Simulation summary

Task: estimate the DFT (r2SCAN) result for the O atom (of those within 4 Å) whose 1s level changes most at an O vacancy holding two H (charge 0) in amorphous In-Zn oxide (In:Zn = 1:1) (remark: such values missed their lab check; a learned potential made the glass; some sites include a lasting rearrangement of the glass).
Answer: absolute value of C_Q(¹⁷O), averaged over 4 sites 2.51 MHz, ¹⁷O NMR quadrupolar coupling magnitude abs(C_Q), lowest of 4 sites 1.86 MHz, unsigned ¹⁷O QCC (C_Q), max. over 4 sites 3.84 MHz and standard deviation (1σ) of the magnitude of the ¹⁷O quadrupolar coupling constant C_Q over 4 sites 0.91 MHz

Q: What does HSE06 on r2SCAN geometries give for the O atom (of those within 4 Å) whose 1s level changes most at an O vacancy (charge 0) in non-crystalline InGaZnO4 (remark: such values missed their lab check; a learned potential made the glass; some sites may ionize in a larger cell; some sites include a lasting rearrangement of the glass)?
A: The mean absolute nuclear quadrupole coupling constant C_Q of oxygen-17 across the 6 sites bonded to 2 indium and 1 gallium neighbours is 4.44 MHz, the size of the quadrupole coupling C_Q of ¹⁷O (mean over the 8 sites where it's bonded to 2 In, 1 Ga and 1 Zn) is 3.13 MHz, the mean absolute nuclear quadrupole coupling constant C_Q of oxygen-17 across the 3 sites bonded to 2 indium and 2 zinc neighbours is 2.71 MHz, the mean absolute nuclear quadrupole coupling constant C_Q of oxygen-17 across the 3 sites bonded to 3 indium and 1 gallium neighbours is 2.66 MHz, the mean absolute nuclear quadrupole coupling constant C_Q of oxygen-17 across the 4 sites bonded to 1 indium and 2 gallium neighbours is 5.31 MHz and the size of the quadrupole coupling C_Q of ¹⁷O (mean over the 7 sites where it's bonded to 1 In, 1 Ga and 1 Zn) is 4.89 MHz.